Ti6Ge2Pt (P-62m, hexagonal) was studied in hybrid DFT (HSE06), where its E_f equals -0.67 eV/atom.

Ge6SSeTe4 (P3m1) was studied in rVV10, where its c13 equals 22.04 GPa, its c33 equals 36.63 GPa, its c44 equals 20.50 GPa and its ν_H equals 0.272.

F_O (site 3 of 3) in KFeTi2O6 (C2/c, monoclinic) (1 out of 24) was studied in hybrid DFT (HSE06) (remark: not the ground state), where its theoretical energy gap between occupied and unoccupied states equals 1.870 eV, its total spin moment m_s of the cell equals 19 μ_B and its highest spin magnetic moment among all atomic sites equals 3.958 μ_B.

Neutral V_Au (14-fold site) in Ca4Au3Sb (I4/mmm, tetragonal) (supercell size: 32 atoms) was studied in hybrid DFT (HSE06) (remark: doubtful), where its mean density of states in a window of roughly ±0.4 eV centred on E_F equals 0.408 states/eV per atom.

Within hybrid DFT (HSE06), MgCd3STe3 (P3m1, trigonal) is found to have an E_f of -0.76 eV/atom.

Cs2PdCuCl6 (I4/mmm, tetragonal) was studied in DFT (r2SCAN), where its mean density of states in a window of roughly ±0.4 eV centred on E_F equals 0.256 states/eV per atom.

Zr_Cr in C11b Cr2Al (1 out of 18) was studied in vdW-DF-cx, where its mean density of states in a window of roughly ±0.4 eV centred on E_F equals 0.798 states/eV per atom.

Within vdW-DF-cx, Pb2CdSTe2 (P-3m1, trigonal) is found to have a direction-averaged hole mass m_h (harmonic mean) of 0.554 m₀.

Zn_Na in NaAg2BiBr6 (R3, rhombohedral) (1 out of 4) was studied in WC (remark: doubtful: it includes the strain energy of another functional's geometry), where its substitution energy E_sub equals 3.10 eV.

Within DFT (PBEsol), Ta5W3 (R32, rhombohedral) is found to have a mean density of states in a window of roughly ±0.4 eV centred on E_F of 0.986 states/eV per atom and a mixing energy relative to W and Ta in the Pm-3n structure of 11.21 meV atom⁻¹.

Within DFT-LDA, Sb_S in GaSF (Pnnm, orthorhombic) (1 out of 8) is found to have a theoretical energy gap between occupied and unoccupied states of 0.275 eV.

K2Po (Fm-3m, cubic) was studied in WC, where its average electron effective mass equals 0.24 m₀.